Calculated properties

Hf-Fe-Pt compound Hf4FePt (P4/mcc, #124), (101) surface plane, 4.2 Å thin film by DFT (PBEsol) -> density of states within about 0.2 eV of the Fermi level 1.199 states/eV per atom
Nb-W-Mo compound NbWMo2 (F-43m, #216), (110) surface plane, 9.0 Å thin film by DFT-LDA (remark: doubtful) -> density of states within about 0.2 eV of the Fermi level 0.747 states/eV per atom
Hf2Nb2CN3(110) slab (P2/m, #10), 5.3 Å thin film by r2SCAN meta-GGA -> density of states within about 0.2 eV of the Fermi level 0.260 states/eV per atom
scandium silver carbide Sc2Ag2C (R-3m, #166), (11-20) surface plane, 9.7 Å thin film by MVS -> density of states within about 0.2 eV of the Fermi level 0.495 states/eV per atom
WCrB (Immm), (100) surface, 9.1 Å film by HSE06 hybrid DFT -> density of states within about 0.2 eV of the Fermi level 0.357 states/eV per atom
Ba-Ag-Al compound BaAg2Al, (11-20) film, ≈11-Å-thick layer with the outermost Ag substituted by Au, indices in the ordered crystal's lattice basis by HSE06 hybrid DFT -> density of states within about 0.2 eV of the Fermi level 0.603 states/eV per atom
Ag-Cu-Ga compound AgCuGa4 (P4/mmm, #123), (101) surface plane, 6.8 Å thin film by r²SCAN+rVV10 -> density of states within about 0.2 eV of the Fermi level 0.423 states/eV per atom
Zr5C4 (R-3m) by r2SCAN meta-GGA -> density of states within about 0.2 eV of the Fermi level 0.405 states/eV per atom
Co-Ag-Al compound Co2AgAl3 (P4/mmm, #123), (110) surface plane, 10.0 Å thin film by r2SCAN meta-GGA -> density of states within about 0.2 eV of the Fermi level 0.497 states/eV per atom
ScSbSe, (110) film, about 11 Å thick (on the ordered crystal's own axes), with Al for the outermost Sc by DFT (PBEsol) -> density of states within about 0.2 eV of the Fermi level 0.500 states/eV per atom
AuCuSn2 (P-3m1), (10-10) surface, 3.7 Å film by r2SCAN meta-GGA -> density of states within about 0.2 eV of the Fermi level 0.612 states/eV per atom
Pd-Ag-Ga compound Pd2AgGa (P4/mmm, #123), (110) surface plane, 6.2 Å thin film by DFT (PBEsol) (remark: doubtful) -> density of states within about 0.2 eV of the Fermi level 0.275 states/eV per atom
CoAuSn6 (R-3), (11-20) surface, 12.6 Å film by r2SCAN meta-GGA -> density of states within about 0.2 eV of the Fermi level 0.490 states/eV per atom
Mn-Pd-Al compound MnPd3Al4 (P4/mmm, #123), (110) surface plane, 8.4 Å thin film by HSE06 hybrid DFT -> density of states within about 0.2 eV of the Fermi level 0.319 states/eV per atom, spin polarisation near the Fermi level -11.37 %, largest spin moment on one atom 3.888 μB
iridium palladium germanide IrPdGe2 (Pmn2_1, #31), (100) surface plane, 3.6 Å thin film by DFT (PBEsol) -> density of states within about 0.2 eV of the Fermi level 0.653 states/eV per atom
ordered Hf0.5Ti0.5Ni(11-20) slab (R-3m, #166), 6.2 Å thin film by r2SCAN meta-GGA -> density of states within about 0.2 eV of the Fermi level 0.978 states/eV per atom
Fe4Pd5 (I4/mmm), (110) surface, 11.3 Å film by GAM -> density of states within about 0.2 eV of the Fermi level 0.965 states/eV per atom, spin polarisation near the Fermi level -73.26 %, largest spin moment on one atom 3.264 μB
Nb4AgSnC2 (P-6m2), (11-20) surface, 4.8 Å film by r2SCAN meta-GGA -> density of states within about 0.2 eV of the Fermi level 0.646 states/eV per atom
Co-Ag-Cu compound CoAg3Cu2 (C2/m, #12), (100) surface plane, 4.1 Å thin film by HSE12 -> density of states within about 0.2 eV of the Fermi level 0.274 states/eV per atom, spin polarisation near the Fermi level -9.52 %, largest spin moment on one atom 1.998 μB
LaRhSb2 (P4/nmm), (101) surface, 12.0 Å film by DFT (PBEsol) -> density of states within about 0.2 eV of the Fermi level 0.617 states/eV per atom
Pt-Ni compound Pt5Ni (P-62m, #189), (10-10) surface plane, 8.1 Å thin film by HISS -> density of states within about 0.2 eV of the Fermi level 0.306 states/eV per atom, spin polarisation near the Fermi level -59.25 %, largest spin moment on one atom 1.007 μB
gold indium bismuth antimonide Au3In3BiSb2 (P3m1, #156), (11-20) surface plane, 4.6 Å thin film by DFT (PBEsol) (remark: doubtful) -> density of states within about 0.2 eV of the Fermi level 0.528 states/eV per atom
W-Co-Al compound WCo3Al2 (P4/mmm, #123) by DFT-LDA -> density of states within about 0.2 eV of the Fermi level 0.465 states/eV per atom
TiV2Mo (Fm-3m), (110) surface, 6.5 Å film by HSE06 hybrid DFT -> density of states within about 0.2 eV of the Fermi level 1.004 states/eV per atom